Computed values

| Crystal | Space group | Case | Method | Remark | Result |
|---|---|---|---|---|---|
| Fe2Ni5 (1 0 0) | #15 | 10.9 Å thick | r²SCAN+rVV10 | - | N(E) within ~0.2 eV of EF 0.782 states/eV per atom; spin polarisation in the vicinity of the Fermi level -65.98 %; maximum local spin moment 3.135 μ_B |
| Hf2ZrNbN4 | Pmm2 | Mo substituting for Nb, 1 in 4 | r2SCAN | - | lattice constant a 3.190 angstrom; lattice parameter b 4.509 angstrom; c-axis lattice parameter 6.403 angstrom; average distance from the impurity site to the 6 nearest atoms 2.290 angstrom; relative change in volume per atom -0.194 % |
| Cu2SnBi | #164 | - | MACE-MPA-0 (machine-learned potential) | - | cell volume per atom 20.6 Å^3/atom |
| HfGe3O8 | #12 | Ge-site Ga (site 2 of 2), on 1 of 9 sublattice sites | HSE06 | doubtful: it includes the strain energy of another functional's geometry | substitution energy E_sub 1.99 eV |
| ScNiCu (1 0 0) | #63 | 3.9 Å thick | r2SCAN | - | N(E) within ~0.2 eV of EF 0.656 states/eV per atom |
| Nb8FeCo7Si8 | #115 | distant pair | r²SCAN+rVV10 | - | calculated largest Eg near the Fermi energy 0.385 eV; calculated gap between the highest occupied and lowest unoccupied levels 0.000 eV |
| Cs2CaMnF6 | #225 | F-site Cl, on 1 of 18 sublattice sites | r²SCAN+rVV10 | - | substitution energy E_sub 2.52 eV |
| YNbN2 | #194 | - | PBEsol | - | N(E) within ~0.2 eV of EF 0.021 states/eV per atom; polycrystalline shear modulus in the Voigt-Reuss-Hill approximation 169.8 GPa; Hill-averaged Young's modulus 416.1 GPa; elastic stiffness coefficient c11 458.4 GPa; elastic stiffness coefficient c12 145.1 GPa; elastic stiffness coefficient c13 137.3 GPa |
| W2MoVSe8 | #25 | W-site Sb (site 2 of 2), on 1 of 4 sublattice sites | rVV10 | - | substitution energy E_sub 3.93 eV |
| Ag4Cu (1 1 0) | #123 | 4.0 Å thick | HSE06 | doubtful: it includes the strain energy of another functional's geometry | specific surface energy 0.91 J/m² |
| Ba2PbSrO4 | Cmmm | - | HSE06 | - | hole effective mass mh* harmonically averaged over directions 0.806 mₑ; polycrystalline shear modulus in the Voigt-Reuss-Hill approximation 42.57 GPa; Hill-averaged Young's modulus 109.2 GPa; VRH Poisson's ratio 0.283; longitudinal wave velocity of the polycrystalline aggregate 4.547 km/s; isotropic aggregate VS 2.501 km/s |
| Cr4SbSe8 | #166 | - | PBEsol+DMFT | - | highest long-lived on-site d-electron moment in the paramagnetic (PM) phase 3.354 μ_B; maximum equal-time d-shell moment 3.575 μ_B |
| Rb3K2CuAsP | #160 | - | HISS | - | incompressibility 19 GPa |
| BaRhPd2Ga4 | R-3m | (11-20) surface, 10.6 Å film | HSE06 | - | workfunction 3.79 eV |
| UNi2P2 (1 0 0) | #139 | 7.4 Å thick | LDA | - | magnetic moment per atom 0.40 μ_B/atom |
| SrO4Cl2 | - | ultrathin sheet | HSE03 | - | electron affinity χ 1.21 eV |
| Sc3AlN4 | P2/m | neutral N vacancy (site 5 of 6), 32-atom cell, from the pure elements | r2SCAN | - | ΔEf 4.57 eV |
| Y3PdZn2 (1 1 0) | #123 | 9.9 Å thick | LDA | doubtful: it includes the strain energy of another functional's geometry | specific surface energy 1.25 J/m² |
| Hf5C4N (0 0 1) | #87 | 6.9 Å thick | PBEsol | - | specific surface energy 1.93 J/m² |
| Pt5Cu3 | R-3m | neutral Pt vacancy (site 2 of 3), 32-atom cell, Cu-rich | r²SCAN+SOC | - | ΔEf 1.14 eV |
| Pt3Si | #62 | - | PBEsol | - | N(E) within ~0.4 eV of EF 0.294 states/eV per atom |
| orthorhombic CuGeO3 | Pmma | C substituting for Ge, 1 in 6 | LDA+U | not the ground state | net spin magnetization integrated over the cell 6 μ_B; maximum local spin moment 0.690 μ_B |
| BaCaPb (0 0 1) | #62 | 9.6 Å thick | HSE06 | - | calculated min. direct gap 0.368 eV |
| BC2V6 | #148 | - | PET-MAD-S 1.6 (machine-learned potential) | - | isotropic aggregate VS 4.246 km/s; elastic Debye temperature θD 634.1 K |
| La2InGe | #38 | - | vdW-DF-C09 | - | N(E) within ~0.4 eV of EF 0.896 states/eV per atom |
| CoPt2Ni (1 0 0) | #139 | 9.4 Å thick | LDA | - | N(E) within ~0.2 eV of EF 1.510 states/eV per atom; spin polarisation in the vicinity of the Fermi level -56.86 %; maximum local spin moment 1.953 μ_B |
| plutonium oxyfluoride (PuOF) | #129 | - | HSE06 | - | maximum local spin moment 4.959 μ_B |
| BaAlP2O8 | P-3m1 | - | HISS+SOC | - | calculated band gap Eg 0.00 eV |
| ScNiAl2 (0 0 1) | #63 | 13.3 Å thick | r²SCAN+rVV10 | - | N(E) within ~0.2 eV of EF 0.470 states/eV per atom |
| LaFe2Si (11-20) | #166 | 6.1 Å thick | r2SCAN | - | calculated band gap Eg 0.00 eV |
| Cu2ZnSnSeTe3 (0 1 0) | #8 | 4.2 Å thick | PBEsol | - | ionization potential 5.28 eV |
| MgTaGe | #129 | - | PBEsol | - | formation energy from the elements -0.27 eV atom⁻¹ |